Crystal, System, Method, Remark, Charge state of lowest formation energy with EF at the silicon valence band edge [e], Stable charge state at the Si CBM [e]
silicon monovacancy near the interface of SiO₂ with the (110) face of silicon, "8.6 Å into the Si from interface 1, at a site bonded to 4 Si", TASK, one site in one model; shallow levels aren't counted, 0.00, -2
"near-interface dangling-bond defect on a Si atom bonded to three other Si atoms, in La-doped HfO₂/SiO₂ on (001) silicon", "0.7 Å into the Si from interface 4, the lower (001) face of Si against SiO2", HSE06 hybrid DFT, one site in one model; shallow levels aren't counted, 1, -1
B≡Si3 in place of •Si≡Si3 near the (001) Si/HfO₂ interface, "0.6 Å into the Si from interface 1, the upper (001) face of Si against HfO2", HISS, one site in one model; shallow levels aren't counted, 0.00, -1
"threefold-coordinated Si atom with one dangling bond and three Si neighbours, near the interface between Al₂O₃ and Si(001)", "0.6 Å into the Si from interface 2, the lower (001) face of Si against Al2O3", HISS, one site in one model; shallow levels aren't counted, 1, -1
a Si vacancy near the interface of Si3N4 on Si(001), "3.8 Å into the Si from interface 2, at a site bonded to 4 Si", r2SCAN meta-GGA, one site in one model; shallow levels aren't counted; includes a wider rearrangement of the stack, 0.00, -1
interstitial H near the interface of ZrO₂/SiO₂ on Si(001), "1.7 Å into the amorphous SiO2 from interface 1, the upper (001) face of Si against SiO2, bonded to 1 O at charge +1, bonded to 1 Si at charge -1", r2SCAN meta-GGA, one site in one model; shallow levels aren't counted; probably a metastable form; its depth differs with its charge, 1, -1
interstitial H near the interface of Si4O5N2 on Si(001), "2.4 Å into the Si from interface 1, bonded to 2 Si at charge +1, bonded to 1 Si at charge -1", TASK, one site in one model; shallow levels aren't counted; its depth differs with its charge, 1, -1
nitrogen vacancy near the Si₂N₂O/Si(001) interface, "3.2 Å into the amorphous Si2N2O from interface 2, at a site bonded to 3 Si", HSE06 hybrid DFT, one site in one model; shallow levels aren't counted, 1, -1
interstitial H near the interface of Hf₀.₅Zr₀.₅O₂/SiO₂ on Si(001), "2.8 Å into the amorphous SiO2 from interface 3, the second interface of SiO2 with Hf0.5Zr0.5O2, bonded to 1 O at charge +1, bonded to 1 Si at charge -1", HISS, one site in one model; shallow levels aren't counted; includes a wider rearrangement of the stack, 1, -1
"dangling bond on a silicon atom with two Si and one O nearest neighbors, in the vicinity of the interface of the Si(001)/SiO₂/Al₂O₃ stack", "0.5 Å into the Si from interface 4, the lower (001) face of Si against SiO2", TASK, one site in one model; shallow levels aren't counted, 1, 0.00